First-principles data

- a bilayer of MoSSe (S-Mo-Se from the bottom) on MoSSe (Se-Mo-S from the bottom) midway between AbA BcB and AbA CaC stacking, under a vertical pressure of 4 GPa, sites lettered from the bottom, anions in capitals: DFT-LDA (remark: not checked against measurements) generalized stacking fault energy (enthalpy) relative to AbA BcB 47.68 meV per unit cell, interlayer separation measured between the facing planes of atoms 2.671 Å
- bilayer of WSSe (S-W-Se from the bottom) on WSSe (Se-W-S from the bottom) with its upper layer shifted 1/6 of the cell's long diagonal from AbA AbA stacking, under a vertical pressure of 4 GPa, sites lettered from the bottom, anions in capitals, AbA BcB is at 1/3: r2SCAN+rVV10 (remark: not checked against measurements) generalized stacking fault energy (enthalpy) relative to AbA BcB 120.10 meV per unit cell, interlayer separation measured between the facing planes of atoms 3.077 Å, electrostatic potential step Δφ across the slab (vacuum above minus below) -23.8 mV